Calculations on V2GaAl2 (space group C2/c, #15) with r²SCAN yield a minimum V–V interatomic distance of 2.56 Å, a shortest V–Ga bond length of 2.65 Å and a shortest V–Al bond length of 2.68 Å.
With r2SCAN+U, we obtain for Zn2MnNpO6 (space group R-3, #148) an electron effective mass in the ab plane of 3.6 mₑ and a conduction-band effective mass along c of 2.6 mₑ.
Calculations on Ca2MgPd4Ge3 (space group P-4m2, #115) with r²SCAN yield a formation enthalpy of -0.73 eV/atom.
With r²SCAN, we obtain for Zr5In3 (space group Fmmm, #69) a cell volume per atom of 22.4 A^3/atom.